DFT results

(101) La2Pd2AsPO2 surface in P4mm, outermost layer La, subsurface PdO and P and, on the other side, outermost layer La, subsurface PdO and As by r2SCAN meta-GGA => average surface energy of the two slab faces 0.92 J m-2, mean tensile surface stress averaged over in-plane directions 0.4 N/m
(110) ordered ZnTe0.75Se0.25 surface in P-43m, outermost layer Zn2TeSe, subsurface Zn2Te2 and, on the other side, outermost layer Zn2Te2, subsurface Zn2TeSe by r2SCAN+rVV10 => average surface energy of the two slab faces 0.44 J m-2, mean tensile surface stress averaged over in-plane directions 0.3 N/m
(110) Hg3TeSe2 surface in Cc, outermost layer Hg, subsurface Te and Hg and, on the other side, outermost layer Te, subsurface Hg and Se by r2SCAN+rVV10 => average surface energy of the two slab faces 0.37 J m-2, mean tensile surface stress averaged over in-plane directions 0.2 N/m
CrSn3Se6 in R3, (01-12) surface, ending in Se over Se and Sn by r2SCAN+rVV10 => average surface energy of the two slab faces 0.38 J m-2, mean tensile surface stress averaged over in-plane directions 0.3 N/m
(01-12) Cu3MgFe2O8 surface in R-3m, outermost layer half a layer of Fe, subsurface CuMgO4 and, on the other side, outermost layer half a layer of Fe, subsurface Cu2O4 by r2SCAN meta-GGA => average surface energy of the two slab faces 1.26 J m-2, mean tensile surface stress averaged over in-plane directions 2.7 N/m
(010) Ag2HgGeTe2Se2 surface in Fmm2, outermost layer HgGeSe2, subsurface Te and, on the other side, outermost layer Te, subsurface 2 Ag by r2SCAN+rVV10 => average surface energy of the two slab faces 0.45 J m-2, mean tensile surface stress averaged over in-plane directions 0.9 N/m
(100) TeSe5 surface in C2, outermost layer 2 Se, subsurface TeSe by r2SCAN+rVV10 => average surface energy of the two slab faces 0.19 J m-2, mean tensile surface stress averaged over in-plane directions 0.3 N/m
(111) Sr3Rh8B6 surface in Fmmm, outermost layer Rh, subsurface Sr and, on the other side, outermost layer B, subsurface Sr by r2SCAN meta-GGA => average surface energy of the two slab faces 1.70 J m-2, mean tensile surface stress averaged over in-plane directions 1.5 N/m
(110) Ag2In2Te3S surface in C2, outermost layer Ag, subsurface Te and, on the other side, outermost layer Te, subsurface In by r2SCAN+rVV10 => average surface energy of the two slab faces 0.40 J m-2, mean tensile surface stress averaged over in-plane directions 0.4 N/m
(001) Ti6Mo2Zn surface in C2/m, outermost layer Zn, subsurface Ti and, on the other side, outermost layer Ti, subsurface Ti and Ti by r2SCAN meta-GGA => average surface energy of the two slab faces 1.85 J m-2, mean tensile surface stress averaged over in-plane directions 1.2 N/m
(10-10) FeCoAl surface in P3m1, outermost layer half a layer of FeAl, subsurface CoAl and, on the other side, outermost layer half a layer of FeAl, subsurface FeCo by r2SCAN meta-GGA => average surface energy of the two slab faces 2.50 J m-2, mean tensile surface stress averaged over in-plane directions 2.1 N/m
(111) Sc6Ga2O surface in Fm-3m, outermost layer O, subsurface Sc3Ga and, on the other side, outermost layer Sc3Ga, subsurface Sc3Ga by r2SCAN meta-GGA => average surface energy of the two slab faces 1.24 J m-2, mean tensile surface stress averaged over in-plane directions 0.4 N/m
YAgSn in P63mc, (0001) surface, ending in half a plane of Y over Ag and, on the other side, ending in half a plane of Y over Sn by r2SCAN meta-GGA => average surface energy of the two slab faces 1.34 J m-2, mean tensile surface stress averaged over in-plane directions -0.1 N/m
(001) U2PtC2 surface in I4/mmm, outermost layer Pt, subsurface U and, on the other side, outermost layer U, subsurface C by r2SCAN meta-GGA => average surface energy of the two slab faces 2.01 J m-2, mean tensile surface stress averaged over in-plane directions 2.9 N/m
In4AsP3 in P-43m, (110) surface, ending in In2P2 over In2AsP and, on the other side, ending in In2AsP over In2P2 by r2SCAN+rVV10 => average surface energy of the two slab faces 0.80 J m-2, mean tensile surface stress averaged over in-plane directions 0.5 N/m
(10-10) Co3Ru surface in P-6m2, outermost layer 2 Co, subsurface CoRu and, on the other side, outermost layer CoRu, subsurface 2 Co by r2SCAN meta-GGA => average surface energy of the two slab faces 2.26 J m-2, mean tensile surface stress averaged over in-plane directions 0.9 N/m